DFT results

[HSE06 hybrid DFT] selenium disulfide (P-3m1): calculated VBM–CBM gap = 1.06 eV
[an optimally tuned hybrid with spin-orbit coupling] ZrSnO4 (Pmn21): calculated VBM–CBM gap = 4.73 eV
[DFT (PBE)] TiTa2 (I4/mmm): calculated VBM–CBM gap = 0.00 eV
[HSE06 hybrid DFT] defect chalcopyrite ZnGa2Te4 (I-4): calculated VBM–CBM gap = 1.89 eV [experimental value: band gap = 1.35 eV (defect chalcopyrite, 298 K, structure uncertain)]